HSE06 run on monoclinic HfO2 (P21/c), Te on O's site, on the O site with 4 Hf neighbours at a mean 2.20 Å, net spin 1 μB at charge +3 and 0 μB at charge +2, in a metastable form at charge +2 (remark: it has rearranged away from the named sites; one charge is never the lowest (negative U)) finished: (3+/2+) CTL above the VBM = 2.37 eV, (3+/2+) CTL below the CBM = 3.35 eV
HSE06 run on m-ZrO₂, Al at the Zr position (Al_{Zr}) (remark: the host's gap may be too narrow; not checked against measurements) finished: (+/−) CTL above the VBM = 1.33 eV, (+/−) CTL below the CBM = 3.93 eV
DD-r2SCAN run on alpha-GaN, Ga monovacancy next to a N monovacancy (V_{Ga}–V_{N}), net magnetization 2 μB (q = +2), 1 μB (q = +1) finished: (2+/+) CTL above the VBM = 1.09 eV, (2+/+) CTL below the CBM = 2.60 eV
HSE06 run on 2H-MoS2 (P63/mmc), Pt on Mo's site (remark: spin-orbit coupling matters here, and is left out; less sure for a partly filled d or f shell) finished: (0/−) CTL above the VBM = 0.64 eV, (0/−) CTL below the CBM = 0.81 eV